Computed values

Calculations on butylsilane adsorbed on clean (100) surface of TiN (1.16 nm² cell) with transition-state theory on r2SCAN+rVV10 (remark: not checked against measurements) yield a k_B T² d ln k_des/dT for molecular desorption at 250 °C of 1.20 eV, a log10 of the frequency factor for molecular desorption in s⁻¹ at 250 °C of 19.5, a log10 of the molecular desorption rate constant in s⁻¹ at 150 °C of 5.2, a log10 of the molecular desorption rate constant in s⁻¹ at 250 °C of 7.9, a log10 of the molecular desorption rate constant in s⁻¹ at 350 °C of 9.8 and a log10 of the molecular desorption rate constant in s⁻¹ at 450 °C of 11.1.